First-principles data

perovskite superlattice with SrZrO3 and BaZrO3 layered parallel to the (111) plane, 1 and 1 cation planes in turn, stress-free, space group Pmn21
functional: HSE06 on r2SCAN+rVV10 geometries
remark: not checked against measurements
calculated band gap: 5.12 eV

polar o-HfO2 co-doped on the cation sublattice with La (12.5%) and Mo (6.25%), 0 GPa, Hf26La4Mo2O64 quasirandom supercell, single configuration
functional: HSE
remark: not checked against measurements
calculated band gap (counting any defect levels): 3.33 eV

wurtzite-structure GaN containing 25 at.% strontium and 25 at.% hafnium relative to total cations, zero pressure, single Ga24Sr12Hf12N48 SQS realization, uniform (no nucleation or domain walls) switching through the layered hexagonal structure
functional: HSE06 on r2SCAN+rVV10 geometries
calculated band gap (at the transition state): 2.14 eV

bilayer of PtSSe (Se-Pt-S from the bottom) on H-MoTe2 in AbA BcA stacking, stacking sequence read from the bottom up, capital letters denote anions, lattice-matched by strain
functional: rev-vdW-DF2
remark: not checked against measurements
calculated band gap: 1.00 eV

polar orthorhombic (Pca21) Hf0.25Zr0.75O2 with Mg on 3.12% of the cation sites and compensating vacancies on 1.56% of the O sites, 0 GPa, Zr24Hf7MgO63 quasirandom supercell, single configuration
functional: GGA-PBEsol
remark: not checked against measurements
calculated band gap (counting any defect levels): 3.60 eV

bilayer of GaSe-type GaInS2 (S-Ga-In-S from the bottom) on GaSe-type GaInS2 (S-In-Ga-S from the bottom) in AbbA BaaB stacking, anion positions in capital letters, lowest atomic plane first
functional: HSE06 on r2SCAN+rVV10 geometries
remark: not checked against measurements
calculated band gap: 2.52 eV

parallel heterobilayer of MgCl2 on ZrS2 with AbC AbC stacking, stacking sequence read from the bottom up, capital letters denote anions, lattice-matched by strain
functional: optB86b-vdW
remark: not checked against measurements
calculated band gap: 1.08 eV

polar orthorhombic (Pca21) Hf0.25Zr0.75O2 with Gd on 6.25% of the cation sites and compensating vacancies on 1.56% of the O sites, stress-free, one Zr23Hf7Gd2O63 SQS, most favourable unconstrained ferroelectric reversal path identified in a cell of 32 f.u.
functional: HSE06 on r2SCAN+rVV10 geometries
remark: 4f levels left out
calculated band gap (at the transition state): 5.21 eV

calcium and titanium co-doped Al0.75Sc0.25N, hexagonal BN-like polymorph with planarity enforced, 8.33% and 8.33% of cation sites respectively, 0 GPa, Al28Sc12Ti4Ca4N48 quasirandom supercell, single configuration
functional: HSE06 on r2SCAN+rVV10 geometries
remark: this method missed its lab check
calculated band gap (counting any defect levels): 2.13 eV

wz-AlN containing Mg and Hf at overall cation-site fractions of 25% and 25%, with the dopants filling consecutive (0001) cation layers in turn, stress: 0, cell: Al24Mg12Hf12N48, polarization reversal path: lowest found without constraints, formula units switched: 48
functional: HSE06 on r2SCAN+rVV10 geometries
calculated band gap (at the transition state): 3.52 eV

α-In2Se3-type GaInSeTe2 monolayer, atomic planes Te/Ga/Se/In/Te from bottom to top, top-tetrahedral reversed form strained to the lattice of the bottom-tetrahedral polar form
functional: LDA
remark: not checked against measurements
calculated band gap: 0.67 eV

wurtzite-structure GaN containing 25 at.% beryllium and 25 at.% germanium relative to total cations, 0 GPa, Ga24Be12Ge12N48 quasirandom supercell, single configuration
functional: HSE
remark: this method missed its lab check
calculated band gap (counting any defect levels): 3.25 eV

monolayer SnSiSSe in the SnS structure (Si, S above, Sn, Se below), relaxed from a polar initial structure
functional: r2SCAN+rVV10
remark: not checked against measurements; another form is lower than the polar one
calculated band gap: 0.93 eV

tetragonal (P42/nmc) ZrO2 with N on 1.56% of the anion sites and Cl on 1.56% of the anion sites, stress-free, Zr32O62NCl cell
functional: HSE06 on r2SCAN+rVV10 geometries
remark: not checked against measurements
calculated band gap (counting any defect levels): 5.33 eV

vacancy-compensated Li-doped wurtzite ZnO (Li on 4.17% of cation sites, vacancies on 2.08% of O sites), stress-free, one Zn46Li2O47 SQS, most favourable unconstrained ferroelectric reversal path identified in a cell of 48 f.u.
functional: HSE06 on r2SCAN+rVV10 geometries
calculated band gap (at the transition state): 2.55 eV

perovskite-type BaZrO3 with 2 Gd and 1 vacancy, both on the Ba sublattice, per 8 formula units, lowest-energy config. found, stress = 0, s.g. Pmm2
functional: DD-PBE0 on r2SCAN+rVV10 geometries
remark: not checked against measurements; 4f levels left out
calculated band gap: 5.43 eV

Al0.67Sc0.33N in the layered hexagonal phase constrained to stay flat, with As replacing 2.08% of the anions, 0 GPa, Al32Sc16N47As quasirandom supercell, single configuration
functional: r²SCAN
remark: the same calculation in HSE06 missed its lab check
calculated band gap (counting any defect levels): 1.49 eV

polar orthorhombic (Pca21) HfO2 with La on 6.25% of the cation sites and compensating vacancies on 1.56% of the O sites, uniform switching with polar-spacer interchange, (001) film, ε_biax = -3%, one quasirandom Hf30La2O63 cell
functional: HSE06 on r2SCAN+rVV10 geometries
calculated band gap (at the transition state): 5.26 eV

SnS-type monolayer of PbSnSe2 (Sn and Se above, Pb and Se below), relaxed from a polar initial structure
functional: HSE06 on r2SCAN+rVV10 geometries
remark: not checked against measurements
calculated band gap: 1.57 eV

GaS 4-layer slab, AbbA/BccB/CaaC/AccA stacking, anion positions in capital letters, lowest atomic plane first
functional: HSE06 on r2SCAN+rVV10 geometries
remark: not checked against measurements
calculated band gap: 2.55 eV

wurtzite-structure Al0.75Sc0.25N containing 4.17 at.% zinc and 4.17 at.% silicon relative to total cations, zero pressure, single Al32Sc12Si2Zn2N48 SQS realization, uniform (no nucleation or domain walls) switching through the layered hexagonal structure
functional: HSE06 on r2SCAN+rVV10 geometries
calculated band gap (at the transition state): 3.21 eV

a bilayer of α-In2Se3-type Ga2Te3 (fourfold side up) on α-In2Se3-type Ga2Te3 (fourfold side down) in AbBcA CaBbC stacking, sites lettered from the bottom, anions in capitals
functional: r2SCAN+rVV10
remark: not checked against measurements; a layer's own planes slip at some shifts, so it may keep its form only by symmetry
calculated band gap: 0.16 eV

polar orthorhombic (Pca21) ZrO2 with Ba on 3.12% of the cation sites and Ta on 6.25% of the cation sites, stress-free, one quasi-random Zr29Ta2BaO64 cell
functional: HSE06 on r2SCAN+rVV10 geometries
remark: not checked against measurements
calculated band gap (counting any defect levels): 4.97 eV

rs-ZnS with 50 cation% Mg, 0 GPa, Zn24Mg24S48 quasirandom supercell, single configuration
functional: LDA
remark: the same calculation in HSE06 missed its lab check
calculated band gap (counting any defect levels): 0.60 eV